r2SCAN+SOC gives a (010)-oriented ZrTiPt2Si2 surface (Pmc21) (14.9 Å film) an electronic DOS in a window of about ±0.2 eV centered on the Fermi energy of 0.539 states/eV per atom. As measured, TiO2 (brookite, Pbca) has a mean surface energy of 1 J/m² (calorimetry). BLYP gives the (010) surface of brookite TiO2 (Pbca) (9.2 Å film) (remark: doubtful: it includes the strain energy of another functional's geometry) a surface energy γ of 0.8 J/m^2. DFT-PBEsol gives Rb2NiBr5 (I4mm) a second-order elastic constant C44 of 6.65 GPa, a maximum site-projected spin moment of 0.649 μB, an isotropic Poisson ratio (VRH) of 0.316, a polycrystalline longitudinal elastic wave velocity v_l of 2.274 km s⁻¹, a transverse elastic wave velocity in the polycrystal of 1.179 km s⁻¹ and a Debye temperature derived from elastic moduli of 123.0 K. DFT-PBEsol predicts that Rh2Cu2Zn3 (R-3m) has a formation energy of -0.2 eV atom⁻¹. DFT-PBEsol gives PdAg2GaF6 (P-1) a volume per atom of 13 Å^3/atom. optB88-vdW predicts that Pd6Bi5AsSb2 (P1) (far pair) has an electronic DOS in a window of about ±0.4 eV centered on the Fermi energy of 0.467 states/eV per atom. r2SCAN+D3(BJ) predicts that a Cl-for-Se substitution (Cl_Se) (site 3 of 4) in TaMo3Se8 (Pmm2) (1 in 16) has an electronic DOS in a window of about ±0.4 eV centered on the Fermi energy of 0.366 states/eV per atom. DFT-r2SCAN predicts that neutral C at an interstitial site (C_i) in SrCd2Ge2 (I4/mmm) (25-atom cell, from the pure elements) has a defect formation energy of 2.7 eV. DFT-PBEsol predicts that a (001)-oriented PuSb surface (Fm-3m) (9.2 Å film) has a nearest-neighbor distance averaged over all atoms of 3.044 Å, a separation of the film's two opposite outermost atomic planes of 6.290 Å and a minimum distance between any two atoms of 3.008 Å. DD-r2SCANH predicts that Al substituting for Zn (site 2 of 2) in MgBe2Zn2S5 (R3m) (1 in 6) has a calculated energy gap between occupied and unoccupied states of 0.000 eV. r2SCAN+D3(BJ) gives a P-for-Te substitution (P_Te) (site 2 of 2) in InGa2TeSe2 (P3m1) (1 in 8) (remark: doubtful: the moment doesn't fit the electron count, so bands are partly filled on this k-mesh) a net spin magnetisation per cell of 0.565 μB and a maximum site-projected spin moment of 0.084 μB. PET-MAD-S 1.6 (machine-learned potential) predicts that In substituting for Ga (13-fold site) in BaPtPd2Ga4 (R-3m) (1 in 16) has a substitution energy of 0.1 eV. DFT-PBEsol gives Si3Ge2Sn (I-4m2) a K_0 of 74 GPa. DFT-r2SCAN predicts that a Hf-for-Zr substitution (Hf_Zr) in Zr3FeAl3Si2 (P-62m) (11.1% Hf) has an electronic DOS in a window of about ±0.4 eV centered on the Fermi energy of 0.592 states/eV per atom. DFT (LDA) gives a (11-20)-oriented Ba4Rh2AuZn surface (P-6m2) (9.0 Å film) (remark: doubtful: it includes the strain energy of another functional's geometry) a surface energy γ of 0.8 J/m^2. DFT-PBEsol predicts that a Cd-for-Zn substitution (Cd_Zn) (site 3 of 5) in Ba2AgZn7 (P-4m2) (1 in 28) has a substitution energy of -0.1 eV. DFT-HSE06 predicts that a (110)-oriented Ti2Pt2InBi surface (I-42d) (6.6 Å film) has a calculated energy band gap of 0.0 eV. DFT-r2SCAN gives CrWCo10 (Cm) (remark: doubtful) a ρ of 10.19 g cm⁻³, a nearest-neighbor distance averaged over all atoms of 2.443 Å, an a-axis lattice constant of 5.001 Å, a b-axis lattice constant of 8.170 Å, a unit-cell parameter c of 6.704 Å and a lattice parameter β (conventional cell) of 101.0 deg. DFT-PBEsol predicts that BaPdGe (P213) has a K_0 of 64 GPa. DFT-r2SCAN gives a neutral N-on-Si antisite defect (N_Si) in CaRhSiN (P4/nmm) (32-atom cell, from the pure elements) a defect formation energy of 3.6 eV. DFT (LDA) gives an Au-for-Ni substitution (Au_Ni) in RuNi2Ga3 (P4/mmm) (1 in 8) an electronic DOS in a window of about ±0.4 eV centered on the Fermi energy of 0.443 states/eV per atom. AM05 gives a neutral Ga-on-Rh antisite defect (Ga_Rh) in RhCoZnGa (F-43m) (32-atom cell) an electronic DOS in a window of about ±0.4 eV centered on the Fermi energy of 0.472 states/eV per atom. DFT-HSE06 predicts that a (010)-oriented CdHgS2 surface (Pmc21) (14.3 Å film) has an E_vac − E_CBM of 4.8 eV. DFT-HSE06 predicts that Ta substituting for U in Cs2US4 (I4/mmm) (1 in 5) has a maximum site-projected spin moment of 0.114 μB.